DFT results

1. Fe₂PtSn (I4/mmm, no. 139): r²SCAN net magnetic moment 0.0 μB/atom
2. AuTeU (P4/nmm, no. 129): GGA-PBE net magnetic moment 0.9 μB/atom
3. Cs₂(O₂)(OH)·H₂O (P1, no. 1): r²SCAN (remark: the magnetic order is undecided) net magnetic moment 0.1 μB/atom
4. BaS₂Sn (P2₁/c, no. 14): GGA-PBE net magnetic moment 0.0 μB/atom